Simulation summary

According to LDA, Nb2 O6 Pb1 Ta1 (#38) has a density of states within about 0.2 eV of the Fermi level of 0.273 states/eV per atom. According to optB88-vdW, Ni2CoAl (P3m1) (at 2.5 GPa) has a density of states within about 0.2 eV of the Fermi level of 1.104 states/eV per atom, a mean Fermi velocity of 2.253 10⁵ m/s, a spin polarisation near the Fermi level of -41.14 % and a largest spin moment on one atom of 1.154 μB. At the PBE level, a two-dimensional (2D) nanosheet of Ga2 Ge1 Te4 shows a density of states within about 0.2 eV of the Fermi level of 0.280 states/eV per atom. According to BLYP, Al1 La2 O6 Ru1 (#87) has a density of states within about 0.2 eV of the Fermi level of 0.442 states/eV per atom, a spin polarisation near the Fermi level of -85.84 % and a largest spin moment on one atom of 0.650 μB. At the LDA level, Ru1 Si2 (#225) shows a density of states within about 0.2 eV of the Fermi level of 0.728 states/eV per atom and a mean Fermi velocity of 5.800 10⁵ m/s. According to MS2, C1 N1 Nb1 Zr1 (#160) (ε_biax = -1% in the (0001) plane) has a density of states within about 0.2 eV of the Fermi level of 0.315 states/eV per atom and a mean Fermi velocity of 6.936 10⁵ m/s. According to LDA, Mo1 Re1 S2 Te2 (#187) has a density of states within about 0.2 eV of the Fermi level of 0.422 states/eV per atom. According to r2SCAN+rVV10, Al2 Ir1 Rh1 (#123) (fixed RhCoAl2 cell) has a density of states within about 0.2 eV of the Fermi level of 0.229 states/eV per atom and a mean Fermi velocity of 4.744 10⁵ m/s. At the WC level, Au3 Pd3 Sn2 (#38) (fixed Co3Au3Sn2 cell) shows a density of states within about 0.2 eV of the Fermi level of 0.371 states/eV per atom. At the PBEsol level, C1 Na6 S1 (#166) shows a density of states within about 0.2 eV of the Fermi level of 0.161 states/eV per atom. According to LDA, Co3 Ir1 (#65) has a density of states within about 0.2 eV of the Fermi level of 1.512 states/eV per atom, a mean Fermi velocity of 2.971 10⁵ m/s, a spin polarisation near the Fermi level of -14.05 % and a largest spin moment on one atom of 1.535 μB. At the LAK level, Ca1 Nb1 O2 S1 (#123) shows a density of states within about 0.2 eV of the Fermi level of 0.313 states/eV per atom. According to r²SCAN, Hf1 O6 Sr1 Ti2 (#123) has a density of states within about 0.2 eV of the Fermi level of 0.458 states/eV per atom. According to PBE, Br1 Ga2 Sb1 (#166) has a density of states within about 0.2 eV of the Fermi level of 0.477 states/eV per atom and a mean Fermi velocity of 6.048 10⁵ m/s. At the PBE level, ordered Ta0.25Nb0.75P (#12) shows a density of states within about 0.2 eV of the Fermi level of 0.733 states/eV per atom. According to r²SCAN, Mo2 Ta1 W1 (#10) (ε_biax = -1% in the (001) plane) has a density of states within about 0.2 eV of the Fermi level of 0.387 states/eV per atom and a mean Fermi velocity of 7.706 10⁵ m/s.